{"formula": "ZrTiO4", "sg": "P-4m2", "case": "at 4 GPa", "xc": "DFT-PBE", "remark": "doubtful", "electron effective mass m* [m_0]": 1.07}
{"formula": "ScLaPbO4", "sg": "I4mm", "case": "-1.5% uniaxial strain along [001]", "xc": "DFT-PBEsol", "electron effective mass m* [m_0]": 0.53}